## polar orthorhombic (Pca21) ZrO2 with Y on 3.12% of the cation sites and H on 1.56% of the anion sites, stress-free, one quasi-random Zr31YO63H cell
LDA results
tr(ε^S)/3 (static, relative): 24.4
κ along the long axis a (static, fixed strain): 21.0
static relative permittivity ε<sub>r</sub> along the b axis at constant strain: 26.3
static dielectric constant along the polar c axis at fixed strain: 25.9

## cobalt disilicide (CoSi<sub>2</sub>) (#225), vacancy-mediated chromium diffusion, occupying the Co lattice site, associated with a missing Co atom
optB86b-vdW on r²SCAN geometries results
remark: not checked against measurements
E<sub>b</sub>(solute–vacancy), with E<sub>b</sub> > 0 for attraction: 1.12 eV

## beta-gallium(III) oxide (#12), Ti<sub>Ga</sub>–C<sub>O</sub>, charge 0, spin 1/2, on the Ga site with 6 O at a mean 2.00 Å and the O site with 3 Ga at a mean 1.87 Å, about Cs symmetry, nucleus: O with 2 Ga at 1.85 to 2.00 Å and 1 Ti at 1.92 Å, 2.89 Å from the atom with the most spin, mean of 2 alike
HSE06 results
remark: this charge is never the stable one
isotropic part of the ¹⁷O hyperfine tensor: -1.45 MHz
anisotropic ¹⁷O hyperfine coupling constant b (A∥ = a + 2b): -3.44 MHz
N↑ − N↓ in the atom's Voronoi cell: 0.019 electrons
local p-channel spin population (PAW-sphere projection): 0.014 electrons

## migration of H atoms through the bulk copper lattice
RPBE+D4 results
remark: the same calculation in r2SCAN missed its lab check
energy of substitutional H above the most favourable H configuration there: 1.47 eV
relative energy of interstitial H, referenced to the most stable H state there: 0.00 eV